First-principles data

Ag$_{2}$Ti$_{2}$VO$_{6}$(PO$_{4}$) in Pna2$_{1}$, #33, (101) surface | r2SCAN+rVV10 (remark: perhaps lowered by a distortion) | γ$_{surf}$: 1.06 J/m²
GeAs$_{4}$ in R-3m, #166, (0001) surface | r2SCAN+rVV10 | γ$_{surf}$: 0.26 J/m²
PbAl2Te4 in Pccn, temperature: 600, bands: hse06, carriers: holes, doping: 19 | r2SCAN's bands fitted to HSE06's (with spin-orbit coupling) | bandgap of the input band structure (HSE06 with SOC): 1.82 eV
MoO$_{3}$ in Pc, #7 | r²SCAN | modulus of rigidity: 32 GPa | elastic modulus: 73 GPa
Co6Al5Ge in Cmmm | r²SCAN | magnetic moment: 0.00 μB/atom
AgCuSiTe$_{3}$ in Cc, #9 | r2SCANh | magnetic moment: 0.00 μB/atom
Sr$_{2}$AlVO$_{6}$ in Fm-3m, #225 | the Bethe-Salpeter equation (on r2SCAN's bands) | BSE binding energy of the lowest singlet exciton: 0.747 eV | E(first non-dark singlet) − E(S$_{1}$): 693 meV | exciton singlet–triplet splitting: 199.3 meV
SbBO4 in I41/amd, temperature: 300 | r²SCAN | max. principal κ$_{L}$ (300 K, BTE, r2SCAN): 28.28 W/m-K | Tr(κ$_{L}$)/3 of the isotopically pure material at 300 K (BTE, r2SCAN functional): 24.41 W/m-K | 4-phonon to total scattering rate ratio for heat-carrying modes (phonon BTE, r2SCAN, 300 K): 2.8 % | phonon mean free path at 50% cumulative lattice thermal conductivity at 300 K (BTE, r2SCAN): 73.7 nm | phononic thermal conductivity κ$_{ph}$ parallel to the crystallographic a axis at 300 K from the BTE at the r2SCAN level: 22.18 W/m-K | lattice thermal conductivity along the b axis at 300 K (BTE, r2SCAN): 22.18 W/m-K
Ba$_{4}$Bi$_{3}$SnO$_{12}$ in R-3, #148 | r2SCAN+rVV10 | mean atomic volume: 15.8 Å³ per atom
LiMgO in P-3m1, #164 | r²SCAN | density: 1.86 g/cm3 | decomposition energy (negative if stable): 195 meV per atom | E$_{coh}$: 3.84 eV/atom | DOS at the Fermi level: 0.13 per eV per atom
Dy$_{9}$S$_{8}$F$_{11}$ in C2/m, #12 | r2SCAN+rVV10 | bulk modulus B$_{0}$: 120 GPa
TiCo$_{6}$Ga$_{5}$ in Cmmm, #65 | r²SCAN | heat of formation: -0.29 eV/atom
CaHgO$_{2}$ in R-3m, #166, temperature: 300, grain: 20 | Boltzmann equation in r2SCAN | lattice thermal conductivity (κ$_{xx}$ + κ$_{yy}$ + κ$_{zz}$)/3 at 300 K (r2SCAN, BTE): 15.77 W/m-K | smallest eigenvalue of the κ$_{L}$ tensor at 300 K (r2SCAN-BTE): 13.90 W/m-K | anisotropy factor κ$_{lat}$(max)/κ$_{lat}$(min) at T = 300 K from the BTE with the r2SCAN meta-GGA: 1.40 | mean relative spectral width of the phonon modes at 300 K from Boltzmann transport theory at the r²SCAN level: 2.21 % | wave-like tunneling fraction of the lattice thermal conductivity at 300 K from the Boltzmann transport equation with r2SCAN: 1.06 % | r²SCAN κ$_{l}$,avg at T = 300 K and grain size d = 20 nm: 5.6 W/m-K
CsSiBS$_{4}$ in I-4, #82 | time-dependent r2SCAN | position of the main maximum of −Im(1/ε) in TD-DFT: 20.6 eV
orthorhombic Sb$_{2}$Se$_{3}$ in Pnma, #62 | r2SCAN+rVV10 | modulus of rigidity: 14 GPa | elastic modulus: 36 GPa
Y$_{5}$Ge$_{13}$ in Cmme, #67, wavelength: 633, thickness: 10 | r²SCAN | spectrally averaged (400–700 nm) volume-normalised absorption of a small nanosphere in water: 13.6 μm² per μm³ | spectrally averaged (700–1350 nm) volume-normalised absorption of a small nanosphere in water: 3.9 μm² per μm³ | mean interband contribution to Im ε between 800 and 2500 nm: 47.9